DFT results

formula & symmetry & method & result \\
\hline
orthorhombic Zn7Se6Te & Imm2, #44 & PBEsol+D3(BJ) & electron effective mass m* 0.09 m0 \\
CsNaMgSe2 & I-4m2 & vdW-DF3-opt2 & electron effective mass m* 0.23 m0 \\
orthorhombic PtIrWV & Pmmm, #47 & r²SCAN & intrinsic resistivity at 300 K 11.5 μΩ cm \\
monoclinic AlGa2B2N5 & Cm, #8 & LDA & calculated minimum direct energy gap 2.479 eV \\
hexagonal CaBaOS & P63mc, #186 & GGA-PBEsol & G_VRH 18.91 GPa; VRH Young's modulus 50.66 GPa; C11 77.26 GPa; C12 41.13 GPa; C13 43.23 GPa \\
tetragonal CuKC2 & P4/mmm, #123 & LDA & B0 42 GPa \\
trigonal Co3Fe2Si & P-3m1, #164 & TM & net spin moment 1.69 μB/atom \\
In3Al2Sb2As3 & R3m & HSE & calculated bandgap 0.18 eV \\
cubic Mo4NbTi & F-43m, #216 & GGA-PBEsol & Hill-averaged Poisson ratio 0.374; longitudinal sound velocity vl (polycrystalline) 5.913 km s⁻¹; polycrystalline transverse sound velocity 2.655 km s⁻¹; θD from elastic constants 349.5 K \\
tetragonal CuLiFrPo2 & I-4m2, #119 & GGA-PBEsol & B0 23 GPa \\
tetragonal Ag3ZrSc2 & P4/mmm, #123 & r²SCAN & density ρ 7.012 g cm⁻³; average nearest-neighbor distance ⟨dNN⟩ 2.944 Å; unit cell dimension a 3.349 Å; length of lattice vector c 10.66 Å; avg. 1NN shell distance (Ag site) 3.117 Å \\
TiMoS3Te & P3m1 & HSE & net spin moment 0.01 μB/atom \\